First-principles data

Formula, Space group, Case, Method, Remark, Result
tetragonal V7Cu, No. 139, -, MACE-MPA-0 (machine-learned potential), -, E_form 0.04 eV atom⁻¹
rhombohedral MgNi4Ga3, No. 166, at 8 GPa, DFT (PBEsol), -, mean density of states in a window of roughly ±0.2 eV centred on EF 0.439 states/eV per atom
tetragonal InGa2AlAs4, No. 111, -, DFT (r2SCAN), -, calculated VBM–CBM gap 0.93 eV
hexagonal Au2Mg, No. 194, in the unit cell of Au2Al, DFT (PBEsol), -, calculated VBM–CBM gap 0.00 eV
Al5SeP4, R-3m, -, hybrid DFT (HSE06), -, mean density of states in a window of roughly ±0.2 eV centred on EF 0.108 states/eV per atom
ScSb3Se4Te2, -, two-dimensional crystal, DFT (LDA), doubtful, valence band maximum below the vacuum level 5.85 eV
IrCu2Al4, Cmmm, at 6 GPa, DFT (r2SCAN), -, volume per atom 13.8 Å³/atom
monoclinic Pd5In, No. 12, -, DFT (r2SCAN), -, mean density of states in a window of roughly ±0.2 eV centred on EF 0.767 states/eV per atom
trigonal CoTeBr, No. 156, -, vdW-DF2, -, bulk modulus B0 27 GPa
orthorhombic CsKMgPb, No. 40, -, SCAN+rVV10, doubtful: it includes the strain energy of another functional's geometry, E_form -0.25 eV atom⁻¹
cubic TiPdCuIn, No. 216, -, DFT (r2SCAN), -, volume per atom 15.8 Å³/atom
YSc2Al2N5, R3m, -, SevenNet-0 (machine-learned potential), -, lowest q = 0 optical phonon frequency ν_opt (minus sign if imaginary) 81.23 cm^-1